First-principles data

At the r2SCAN level, SrLaAgZn (F-43m) shows a permittivity at 633 nm (ε1) of -2.5 and a permittivity at 633 nm (ε2) of 14.
At the r2SCAN level, SbP2O6F (C2/c) shows a hole mass (at 11° from c) of 0.94 m_e, a hole mass (at 11° from the normal to the bc plane) of 3.2 m_e and a hole mass (along b) of 11 m_e.
At the r2SCAN+U level, RaSr3Mn4O12 (P-6m2) shows a distance to the next valence band of its spin of 0.09 eV.
At the r2SCAN+rVV10 level, C12H10B2N2O2 (P2_1/c) shows a gap slope with pressure of -58.5 meV/GPa, a computed gap slope with log volume of 0.80 eV, a computed least direct gap slope with log volume of 0.75 eV and a hydrostatic bulk modulus of 13.7 GPa.